{"formula": "monoclinic BiSbTe3", "sg": "No. 10", "case": "Ag_{Sb} center, atomically ordered alloy", "xc": "HSE06", "closest silver–tellurium distance, charge state -2 [Å]": 2.76, "off-center distance of the Ag dopant, charge state -2 [Å]": 1.03}